First-principles data

At the r²SCAN level, an additional Ba atom in organosilicate glass (SiCOH) with a 25% fraction of CH2 bridging groups (charge 0 e, most stable site in each amorphous cell, cell-averaged) (remark: the glass is a bond-switching model) shows a Bader charge of Ba of 1.59 e and a net spin moment of 0 μB.